{"formula": "trilithium arsenide", "sg": "P6_3/mmc", "case": "+1% uniaxial strain parallel to [0001]", "xc": "GGA-PBEsol", "lowest Γ-point phonon frequency excluding acoustic modes (imaginary reported as negative) [cm⁻¹]": 80.94, "mean κ_lat (T = 300 K) [W/(m K)]": 3.039, "lattice thermal conductivity κ⊥ (normal to c) at 300 K [W/(m K)]": 3.102, "lattice thermal conductivity κL along c at 300 K [W/(m K)]": 2.913, "direction-averaged lattice contribution to the thermal conductivity at 300 K with every element isotopically pure [W/(m K)]": 3.051}
{"formula": "AgCuAl", "sg": "F-43m", "xc": "DFT-LDA", "lowest Γ-point phonon frequency excluding acoustic modes (imaginary reported as negative) [cm⁻¹]": 182.8}
{"formula": "antifluorite disodium sulfide", "xc": "GGA-PBEsol", "lowest Γ-point phonon frequency excluding acoustic modes (imaginary reported as negative) [cm⁻¹]": 186.2, "average ε∞": 3.553, "mean κ_lat (T = 300 K) [W/(m K)]": 5.910, "direction-averaged lattice contribution to the thermal conductivity at 300 K with every element isotopically pure [W/(m K)]": 5.927, "long-wavelength refractive index n∞ averaged over polarisation directions": 1.885, "birefringence (ne − no)": 0.000}
{"formula": "D022 niobium trialuminide", "xc": "GGA-PBEsol", "lowest Γ-point phonon frequency excluding acoustic modes (imaginary reported as negative) [cm⁻¹]": 173.8}
{"formula": "NiAl2", "sg": "P-3m1", "xc": "GGA-PBE", "lowest Γ-point phonon frequency excluding acoustic modes (imaginary reported as negative) [cm⁻¹]": 166.7}
{"formula": "magnesium monoxide", "sg": "Fm-3m", "case": "(001)-plane biaxial strain: +1.2%", "xc": "GGA-PBEsol", "lowest Γ-point phonon frequency excluding acoustic modes (imaginary reported as negative) [cm⁻¹]": 348.6}
{"formula": "ScAlNAs", "sg": "P3m1", "xc": "GGA-PBEsol", "lowest Γ-point phonon frequency excluding acoustic modes (imaginary reported as negative) [cm⁻¹]": 134.6}
{"formula": "hexagonal WC", "sg": "P-6m2", "case": "+2.25% biaxial strain in the (10-10) plane", "xc": "GGA-PBE", "lowest Γ-point phonon frequency excluding acoustic modes (imaginary reported as negative) [cm⁻¹]": 499.8}